Computed values

formula, symmetry, case, theory, remark, substitution energy [eV]
Se₈Ti₅, "C2/m, No. 12", "substitutional bromine impurity at the selenium site (site 3 of 3), 1 in 16", TM, doubtful: it includes the strain energy of another functional's geometry, 0.21